{"formula": "TaNb2C2 (010)", "sg": "Immm, no. 71", "case": "slab: large", "xc": "RPBE", "adsorption energy of OH by RPBE [eV]": -1.646}
{"formula": "ThCr2Si2-type ScCo2Si2 (001)", "xc": "RPBE", "adsorption energy of OH by RPBE [eV]": -1.15, "adsorption energy of Cl by RPBE [eV]": -1.91, "adsorption energy of Cl less that of OH by RPBE [eV]": -0.761}
{"formula": "NaSr2", "sg": "C2/m", "case": "slab: large", "xc": "RPBE", "adsorption energy of OH by RPBE [eV]": -2.12}
{"formula": "MoAl2 (131)", "sg": "Cmcm, no. 63", "case": "slab: large", "xc": "RPBE", "adsorption energy of OH by RPBE [eV]": -1.082}
{"formula": "KMg5Sn2", "sg": "Immm, no. 71", "xc": "RPBE", "adsorption energy of OH by RPBE [eV]": -1.66, "adsorption energy of Cl by RPBE [eV]": -2.07, "adsorption energy of Cl less that of OH by RPBE [eV]": -0.41}
{"formula": "NiIr3O6 (11-1)", "sg": "P2/m, no. 10", "xc": "RPBE", "adsorption energy of OH by RPBE [eV]": -0.02, "adsorption energy of OOH by RPBE [eV]": 3.15, "adsorption energy of OH less that of OOH by RPBE [eV]": -3.174}
{"formula": "Nb3AlC2 (0001)", "sg": "P63/mmc, no. 194", "case": "slab: large", "xc": "RPBE", "adsorption energy of OH by RPBE [eV]": -1.62}
{"formula": "KBa2Pt (0001)", "sg": "P-3m1, no. 164", "xc": "RPBE", "remark": "relaxed again to a volume 9% larger than its try's", "adsorption energy of OH by RPBE [eV]": -1.51, "adsorption energy of OOH by RPBE [eV]": 1.84, "adsorption energy of OH less that of OOH by RPBE [eV]": -3.351}
{"formula": "Li3Cu8", "sg": "P-1, no. 2", "xc": "RPBE", "remark": "−1.34 eV and −0.86 eV on other faces", "adsorption energy of OH by RPBE [eV]": -0.55}
{"formula": "MgHfIn2", "sg": "P4/mmm", "case": "(111) surface", "xc": "RPBE", "adsorption energy of OH by RPBE [eV]": -1.38, "adsorption energy of Cl by RPBE [eV]": -1.73, "adsorption energy of Cl less that of OH by RPBE [eV]": -0.348}
{"formula": "Ba2Pt2In", "sg": "C2/c", "case": "(11-1) surface", "xc": "RPBE", "remark": "relaxed again to a volume 8% larger than its try's", "adsorption energy of OH by RPBE [eV]": -1.66, "adsorption energy of OOH by RPBE [eV]": 1.36, "adsorption energy of OH less that of OOH by RPBE [eV]": -3.02}
{"formula": "Ta2Co (211)", "sg": "I4/mcm, no. 140", "xc": "RPBE", "adsorption energy of OH by RPBE [eV]": -1.40}
{"formula": "Li3Ag3Sn (0001)", "sg": "P63/m, no. 176", "xc": "RPBE", "remark": "relaxed again to a volume 9% larger than its try's", "adsorption energy of OH by RPBE [eV]": -1.80}
{"formula": "Ti2InN (0001)", "sg": "P63/mmc, no. 194", "case": "slab: large", "xc": "RPBE", "adsorption energy of OH by RPBE [eV]": -2.321}
{"formula": "Fe5SiB2", "sg": "I4/mcm", "case": "(001) surface, slab: large", "xc": "RPBE", "adsorption energy of OH by RPBE [eV]": -0.88}
{"formula": "LaAu4Zn6 (20-21)", "sg": "P-6m2, no. 187", "xc": "RPBE", "adsorption energy of OH by RPBE [eV]": -1.05, "adsorption energy of Cl by RPBE [eV]": -1.68, "adsorption energy of Cl less that of OH by RPBE [eV]": -0.629}
{"formula": "Zr2ZnN", "sg": "P63/mmc, no. 194", "case": "slab: large", "xc": "RPBE", "adsorption energy of OH by RPBE [eV]": -2.153}
{"formula": "Ca2Pd2Ag (001)", "sg": "Immm, no. 71", "xc": "RPBE", "adsorption energy of OH by RPBE [eV]": -1.64, "adsorption energy of OOH by RPBE [eV]": 1.54, "adsorption energy of OH less that of OOH by RPBE [eV]": -3.18}